Calculated properties

formula; space group; case; theory; remark; result
O-precovered Ru(0001) (0.25 ML, hcp sites, 2×2); -; "surface Ru atom (bonded to 9 Ru, and to N of the adsorbate; 1.1 Å below the adsorbate-free surface's top heavy atom; one of 2 alike) beside intact adsorbed Hf(NMe2)4, adsorption density 0.99 nm⁻²"; RPBE ΔSCF on r²SCAN+rVV10 geometries; its lab check passed, but had no case like this; "binding energy Eb of the ruthenium 3d5/2 level with respect to the Fermi energy after calibration to one experimental line 279.69 eV; Ru 3d5/2 binding energy shift relative to the substrate peak -0.30 eV"
As on Ga's site near the interface of Al2O3 on As-terminated In0.5Ga0.5As(001); -; 2.2 Å into the In0.5Ga0.5As from interface 2, the lower As-terminated (001) face of In0.5Ga0.5As against Al2O3, at a site bonded to 4 As; r2SCAN meta-GGA; "one site in one model; includes a wider rearrangement of the stack; the same calculation in HSE06 missed its lab check"; effective correlation energy U (negative for negative-U behavior), charge state +1 0.12 eV
Mo; Im-3m, no. 229; Si on Mo's site at the 1/2⟨111⟩ 71° mixed dislocation, b = 1/2⟨111⟩, ξ ∥ ⟨111⟩, (110) glide plane, defect repeated periodically every 8.1 Å along the line; DFT (PBEsol); -; "nearest-neighbor distance of Si at the dislocation core 2.43 Å; q_Löwdin(Si) at the dislocation core -0.31 e; distance of the lowest-energy site from the dislocation core centre 1.3 Å; excess Voronoi volume of its most stable site in the clean dislocation core -3.4 %"
β-SiC; -; Ni-for-Si substitution (Ni_Si), charge state -1, 3 unpaired electrons, free-carrier scattering neglected, defect concentration 1 × 10²⁰ cm⁻³; HSE06 (partly with r²SCAN force constants) + T-matrix and Boltzmann transport; "the same calculation in r2SCAN missed its lab check on dopants that give free carriers; the defect's scattering is probably a little low; leaves out scattering by the defect's spin or reorientation; may not be converged in the phonon mesh; from a small supercell, whose images affect the defect strongly"; "κL reduction at 300 K 51 %; thermal resistivity increment ΔW (300 K) 1.9 m K/kW"
amorphous HfO2 with 6.7×10¹⁴ OH/cm²; -; pivalic acid adsorbed, in-plane cell area 1.19 nm²; transition-state theory on optB88-vdW//r²SCAN+rVV10; "not checked against measurements; one patch of a glass that a learned potential made"; "Arrhenius activation energy of molecular desorption at 250 °C 1.51 eV; log10[k_des,mol (s⁻¹)] at 150 °C 0.2; log10[k_des,mol (s⁻¹)] at 250 °C 3.7; log10[k_des,mol (s⁻¹)] at 350 °C 6.0; log10[k_des,mol (s⁻¹)] at 450 °C 7.6"
one Ru atom on free-standing monolayer 1T-HfSe2 with one Se vacancy in the upper face; -; where it lands from above, in a periodic sheet of 47 atoms; HSE06+rVV10 on r²SCAN+rVV10 geometries; -; "HOMO energy relative to the vacuum level on the atom's side -6.03 eV; energy of the lowest unoccupied state referenced to the atom-side vacuum level -4.72 eV"
Ag5 cluster on freestanding monolayer MoS2 with one in 16 top S atoms missing; -; lowest-energy non-flat-lying structure; r²SCAN+rVV10; -; "shortest Ag-Ag internuclear distance in the cluster 2.68 Å; shortest interatomic distance to S in the surface 2.49 Å; cluster net charge from Bader analysis 0.72 e; Hirshfeld-partitioned net spin moment on the supported cluster 0.6 μB; energy to detach the cluster from the support with its shape held frozen (positive if bound) 4.12 eV"
bare NiAl(110); -; "C atom (in C2H3O; bonded to 3 H and C) of reacted acetic acid (split into C2H3O (on Al and Ni) and OH (on Al and Ni)), coverage 1.08 per nm²"; PBEsol ΔSCF on r²SCAN+rVV10 geometries; "its lab check passed, but had no case like this; other products may be lower"; binding energy Eb of the carbon 1s level with respect to the Fermi energy after calibration to one experimental line 284.83 eV
Pt2Si; I4/mmm, no. 139; Pt on Si's site paired with one Si vacancy; r²SCAN + transition-state theory with r²SCAN vibrations; "this method missed its lab check on diffusion in compounds; a lower path may exist"; log₁₀(Dd / cm² s⁻¹) of the defect itself at 300 °C, perpendicular to the c axis -22.6
gas-phase dissociation ZrF2(NMe2) → ZrF2 + NMe2; -; -; PBE0-D3(BJ)//ωB97X-D3(BJ); "not checked against measurements; a ground state's spin is unsure"; BDE at 0 K 4.04 eV
(101) face of alpha-cristobalite SiO2 carrying 4.9 hydroxyls per square nanometre as single silanols; -; "C atom (in a molecule with no bond to the surface; bonded to 2 H and 2 C; one of 4 alike) of intact adsorbed HexSH, adsorption density 0.61 nm⁻²"; r²SCAN ΔSCF on r²SCAN+rVV10 geometries; its lab check passed, but had no case like this; C 1s XPS binding energy referred to the vacuum level of the surface before adsorption and calibrated to a single measured peak 289.87 eV
gaseous ZrI3; -; name: zirconium triiodide; ωB97M-V//ωB97X-D3(BJ); -; IP_vert 7.63 eV
TaSi2; P6_222, no. 180; Ag diffusion via vacancies, Ta-site substitutional–vacancy pair, vacancy also on the Ta site; r2SCAN meta-GGA; -; "Bader atomic charge of silver in the transition-state configuration -0.23 e; magnetic moment of Ag at the transition state 0.0 μB; relaxation volume at the saddle point 8.1 Å^3; d_min(Ag-Si) at the TS 2.58 Å; d_min(Ag-Ta) at the TS 3.03 Å"
isolated neutral Sc–La diatomic system; -; vs. Ecm, classical scattering on the repulsive part of V(r), lowest state found; scalar-relativistic PBE0; not checked against measurements; "momentum transfer cross-section σmt at a collision energy of 100 eV 4.66 Å²; momentum transfer cross-section σmt at a collision energy of 300 eV 2.85 Å²; momentum transfer cross-section σmt at a collision energy of 1000 eV 1.46 Å²; momentum transfer cross-section σmt at a collision energy of 3000 eV 0.752 Å²"
reduction [SbF3(OH)3]⁻ + 2 H⁺ + 2 e⁻ → [SbF3(OH)]⁻ + 2 H2O in aqueous solution; -; -; ωB97M-V/SMD//B3LYP-D4 with 12 explicit outer waters plus a DLPNO-CCSD(T) correction found without them; the method's mean absolute error on like measurements is 0.09 V; standard reduction potential vs. SHE 0.39 V
beta-Si3N4; -; C-for-N substitution paired with a P-for-Si substitution (C_N–P_Si), charge 0, C1 symmetry, local vibrational mode: the highest of 2; r2SCAN meta-GGA; may lie within the host's longitudinal optical band; "proportion of the vibrational mode's kinetic energy localised on the carbon of the defect 0.71; proportion of the vibrational mode's kinetic energy localised on the phosphorus of the defect 0.10; mode KE fraction on one Si (1.77 Å from defect C) 0.03; polar angle θ of the displacement relative to c (defect C) 56 deg"
gas-phase reaction ZnMe(NC4H8) → ZnMe + NC4H8; -; NC4H8: pyrrolidino; a collision-limit estimate on r²SCAN-D4//PBE0-D3(BJ); not checked against measurements; "upper-bound log10 k(p→∞) at 200 °C, with k in s⁻¹ -10.6; upper-bound log10 k(p→∞) at 300 °C, with k in s⁻¹ -5.6; upper-bound log10 k(p→∞) at 400 °C, with k in s⁻¹ -2.0"
the aqueous equilibrium [YF2(H2O)6]⁺ + F⁻ ⇌ [YF3(H2O)4] + 2 H2O; -; -; ωB97M-V/SMD//B3LYP-D4 with 12 explicit outer waters; "this method missed its lab check; the method's mean absolute error on like measurements is 1.8 log units"; "log K for binding at 25 °C 1.3; standard reaction Gibbs energy at 25 °C -7.4 kJ/mol"
NO⁻ + W(CO)2 fragmentation channel in DEA to gaseous W(CO)2(NO); -; -; CCSD(T)//ωB97X-D3(BJ); "not checked against measurements; some of this molecule's thresholds have a large triples correction"; 0 K thermochemical threshold energy 3.29 eV
Si-H scission by HF (aq., Si(GeH3)(SiH3)2-H cluster for SiGe); -; associative attack at 1 molar etchant, with 3 more water molecules included explicitly; LC-ωPBE-D3(BJ)/SMD//B3LYP-D4; this method missed its lab check; "ΔG‡ at 25 °C (maximum rise in G from the reactants or any prior minimum) 92.4 kJ/mol; log10(k_Eyring/s⁻¹) per bond at 25 °C with 1 mol/L etchant -3.4"
amorphous InGaZnO4 (cooled at 270 K/ps); -; "21 non-hydroxyl O atoms (those within 4 Å of the defect) at an O vacancy holding two H (charge +2; as one H on metal and a hydroxyl; the missing O was bonded to 3 Zn; nearest metals Zn at 1.8 Å, Zn at 2.2 Å, Zn at 2.5 Å, Zn at 3.2 Å and In at 3.7 Å)"; r2SCAN meta-GGA; "not checked against measurements; a learned potential made the glass; without the cell's charged background, about 0.2 eV higher per unit of positive charge"; site-averaged initial-state O 1s CLBE shift relative to the same sites without the defect 0.12 eV
t-phase (P42/nmc) Hf0.5Zr0.5O2 with an uncompensated O-vacancy concentration of 4.69% of O sites; -; fully relaxed, single Hf16Zr16O61 SQS; DFT (PBEsol); not checked against measurements; "pseudocubic lattice parameter, shortest axis 5.048 Å; middle pseudocubic lattice parameter 5.049 Å; largest pseudocubic lattice parameter 5.155 Å"
NiAs-type BiNi; -; -; r²SCAN + Boltzmann transport; this method missed its lab check; "ρph along the a axis at 295 K 9.24 μΩ cm; phonon-limited electrical resistivity along c at 295 K 12.6 μΩ cm; orientationally averaged phonon-limited resistivity at 295 K 10.1 μΩ cm"
amorphous indium gallium zinc oxide with an atomic ratio of In:Ga:Zn = 1:3:2; -; "O atom (bonded to 3 Ga; 2.57 Å from the defect) at an O vacancy holding two H (charge 0; as two H on metals; the missing O was bonded to 2 Ga and 1 Zn; nearest metals Ga at 1.9 Å, Ga at 2.0 Å, Zn at 2.2 Å, Ga at 3.1 Å and Ga at 3.2 Å)"; r2SCAN meta-GGA; "not checked against measurements; a learned potential made the glass; with the core hole its sign may differ"; "initial-state contribution to the O 1s binding energy shift from the average over O atoms in the defect-free film 0.19 eV; initial-state contribution to the O 1s binding energy shift, referenced to the same atom with no defect present -0.35 eV"
perovskite SrTiO3 supercell of 4 formula units with 1 Ti replaced by Sc and another 1 by Nb; -; most favorable arrangement found, cell and ions relaxed, space group P1, referred to pseudo-cubic axes a ≤ b ≤ c; PBEsol on r²SCAN+rVV10 geometries; not checked against measurements; "site-averaged aa component of the Sc Born effective charge tensor 4.96 e; mean Born effective charge Z*bb of Sc 4.95 e; mean scandium Born dynamical charge along c 5.23 e; site-averaged aa component of the Nb Born effective charge tensor 7.10 e; mean Born effective charge Z*bb of Nb 7.09 e; mean niobium Born dynamical charge along c 8.00 e"
Ge(GeH3)(OH)2–H + HF reaction in water (Ge–H cleavage, germanium cluster model); -; associative attack at 1 molar etchant, with 3 more water molecules included explicitly; ωB97M-V/SMD//B3LYP-D4; "this method missed its lab check; ωB97M-V's barriers for Ge and SiGe are far above those from measured etch rates"; "ΔG‡ at 25 °C (maximum rise in G from the reactants or any prior minimum) 119.5 kJ/mol; log10(k_Eyring/s⁻¹) per bond at 25 °C with 1 mol/L etchant -8.1; Eyring log(k2/M⁻¹ s⁻¹) per bond at 25 °C and infinite dilution -8.1"
gas-phase reaction Hf(CH3)2Cp2 + B(OH)(OSiH3)2 → Hf(OB(OSiH3)2)(CH3)Cp2 + CH4; -; "second reactant: a molecular model of boron's hydroxyl; surface modeled: silica"; ωB97M-V//ωB97X-D3(BJ); not checked against measurements; ΔH‡ (298 K, singlet path, vs. separated reactants) 21.3 kJ/mol
gaseous MeOH; -; name: methanol; ωB97M-V//ωB97X-D3(BJ); -; energy of the optimised cation relative to the vertically ionised molecule -0.22 eV
PbPdCa; P-62m, no. 189; r2SCAN-relaxed structure; r²SCAN + spin-orbit coupling + Boltzmann transport with a constant mean free path; the same calculation in r2SCAN missed its lab check; "low-field Hall coefficient R0 for H ∥ a at T = 295 K 2.35 ×10⁻¹⁰ m³/C; low-field ordinary RH (295 K, H ∥ c) 8.27 ×10⁻¹⁰ m³/C; ordinary ⟨RH⟩ (295 K, B → 0, orientation average) 4.32 ×10⁻¹⁰ m³/C"
Cl replacing Al at the coincidence heterointerface of IrAl(110) and the Ta-terminated (0001) face of WC-prototype TaN; -; area per solute 1.14 nm², supercell with 9:16 surface cells, rotation angle 5.9°, in-plane strains in TaN of -0.4% and -4.2%; r2SCAN meta-GGA; "not checked against measurements; an idealized interface, with no sites tried inside the TaN; the host has moments that may be an artifact; the conductor would break within itself first"; solute energy on the TaN fracture surface minus that on a substitutional site in bulk IrAl -5.80 eV
zinc- and hafnium-codoped wurtzite GaN, with 8.33% and 8.33% of cation sites occupied, respectively; -; fully relaxed, single Ga40Zn4Hf4N48 SQS; HSE06 hybrid DFT; not checked against measurements; "lattice parameter a 3.230 Å; cell parameter c 5.196 Å"
second transition state in the aqueous cleavage of the Si-O bond of Si(OH)2-O in the ring Si(OH)2O(SiH2O)4 (a cluster model of SiO2) by H3PO4; -; "3 further explicit waters, etchant at 1 mol/L, associative path; at this point: H transfer"; B3LYP-D4/C-PCM; -; "length of the Si–O bond to the leaving group 1.848 Å; imaginary frequency magnitude 560 1/cm"